DFT results

Calculations on trigonal KO8P3 [P-3] with r²SCAN yield an electrons per atom (filled shells, K 3p) of 6.0, a band centre from the valence band top (filled shells, K 3p) of -10.41 eV, an electrons per atom (filled shells, P 3p) of 1.1, a band centre from the valence band top (filled shells, P 3p) of -6.79 eV, an electrons per atom (filled shells, O 2p) of 4.9 and a band centre from the valence band top (filled shells, O 2p) of -3.04 eV. With r²SCAN, we obtain for hexagonal Mg7Mn [P-6m2] (remark: metallic, and in good metals electrons carry most of the heat) a bulk over shear modulus of 1.51, a longitudinal sound speed of 6.04 km/s, a transverse sound speed of 3.58 km/s, a mean sound speed of 3.96 km/s, a Debye temperature of 425 K and a minimum lattice thermal conductivity of 0.95 W/(m K). Calculations on monoclinic LaO4Ta with GW (G0W0@r2SCAN) yield a calculated band gap of 5.48 eV. Calculations on LiCaUS4 [Imma] with r2SCAN+rVV10 yield a mean electron effective mass of 31.00 electron masses. Calculations on TaRhPt2 [Amm2] with r²SCAN yield an elastic constant (C11) of 489 GPa, an elastic constant (C12) of 202 GPa, an elastic constant (C13) of 201 GPa, an elastic constant (C22) of 455 GPa, an elastic constant (C23) of 192 GPa and an elastic constant (C33) of 458 GPa. With r2SCAN+rVV10 shifted to the HSE06 gap, we obtain for tetragonal AmAtF [P4/nmm] a calculated onset above band gap of 0.61 eV, an onset of direct absorption at 10 per μm of 2.97 eV, a direct absorption at 589 nm of 0.11 per μm and an efficiency of an ideal solar cell 0.5 μm thick by direct absorption of 11.1 %. Calculations on In3AlO6 [R-3] with GW (G0W0@r2SCAN) yield a calculated least direct gap of 3.97 eV, a quasiparticle weight at valence top of 0.77, a quasiparticle weight at conduction bottom of 0.84, a calculated band gap with spin-orbit coupling of 3.82 eV and a calculated least direct gap with spin-orbit coupling of 3.96 eV. Calculations on orthorhombic Br4Cl4CrLi5 [Cmmm] with r2SCAN+U yield a nearest neighbours (Cr–Cl) of 2.38 Å, a nearest neighbours (Li–Cl) of 2.50 Å and a nearest neighbours (Cr–Br) of 2.52 Å. With r²SCAN, we obtain for monoclinic AgBa4Rh [C2/c] a field gradient Vzz (Rh) of -9.77 ×10²¹ V/m², a field gradient's asymmetry (Rh) of 0.68, a field gradient Vzz (Ag) of -1.15 ×10²¹ V/m² and a field gradient's asymmetry (Ag) of 0.91. With r2SCAN+rVV10, we obtain for triclinic C28H36O2S4Si2 [P-1] an electron mass (along a) of 0.31 m_e and an electron mass (at 7° from the normal to the ac plane) of 41 m_e. With r2SCAN+rVV10, we obtain for Na2(NH3)2B12H12 [P-3m1] a mean electron effective mass of 0.50 electron masses. Calculations on Li3TaS4 [P-43m] with r2SCAN+SOC yield a r2SCAN gap with the coupling of 3.51 eV. Calculations on La3Zn3Al [C2/m] with r²SCAN yield a field gradient Vzz (Al) of -0.50 ×10²¹ V/m², a field gradient's asymmetry (Al) of 0.90, a quadrupole coupling size (Al) of 1.76 MHz and a highest NQR line (Al) of 0.473 MHz. Calculations on hexagonal BMn6Si2 [P-62m] with r²SCAN yield a unscreened plasma energy of free electrons of 3.93 eV, a least unscreened plasma energy over polarisations of 3.06 eV, a lowest plasmon of 20.19 eV, a sunlight absorbed by an opaque piece of 45 %, a daylight through a 10 nm film of 26 % and a width of hyperbolic range of 0.00 eV. Calculations on monoclinic AgCeCl5 [C2/c] with r2SCAN+rVV10 yield a calculated least direct gap of 0.94 eV. With r²SCAN, we obtain for Mg2PdPt [I4/mmm] a formation energy of -0.83 eV per atom. Calculations on monoclinic AcCrFO4 [C2/m] with r²SCAN yield an energy above hull of 16 meV/atom, a cohesive energy of 5.64 eV/atom, a density of 4.63 g/cm³ and a formation energy with spin-orbit coupling of -2.887 eV/atom. With r2SCAN+rVV10, we obtain for triclinic As2K2Se6U [P-1] a quadrupole coupling size (As) of 77.2 MHz and a highest NQR line (As) of 39.0 MHz. Calculations on tetragonal CuIn2Ti [P4/mmm] with r²SCAN yield a unscreened plasma energy of free electrons of 3.64 eV, a least unscreened plasma energy over polarisations of 3.33 eV, a lowest plasmon of 13.37 eV, a sunlight absorbed by an opaque piece of 49 %, a daylight through a 10 nm film of 25 % and a width of hyperbolic range of 0.00 eV. With r²SCAN, we obtain for Sr2Au6Ga3 [R-3c] a colour CIELAB (L*) of 83, a colour CIELAB (a*) of 1, a colour CIELAB (b*) of 5 and a colour CIELAB (C*) of 5. Calculations on tetragonal Cd4LiRh3 [I4/mmm] with r²SCAN yield a calculated band gap of 0.00 eV. Calculations on orthorhombic BaCu4Te3 [Cmcm] with r²SCAN yield an electrons per atom (filled shells, Ba 5p) of 6.0, a band centre from the valence band top (filled shells, Ba 5p) of -14.36 eV, an electrons per atom (filled shells, Cu 3d) of 9.8, a band centre from the valence band top (filled shells, Cu 3d) of -3.06 eV, an electrons per atom (filled shells, Te 5s) of 1.8 and a band centre from the valence band top (filled shells, Te 5s) of -12.10 eV. Calculations on tetragonal Pd2Ta3 [I4/mmm] with r²SCAN yield an elastic constant (C11) of 260 GPa, an elastic constant (C12) of 223 GPa, an elastic constant (C13) of 170 GPa, an elastic constant (C33) of 268 GPa, an elastic constant (C44) of 104 GPa and an elastic constant (C66) of 118 GPa. With r²SCAN, we obtain for Li3Pd4Ge [I4/mmm] a formation energy of -0.55 eV per atom.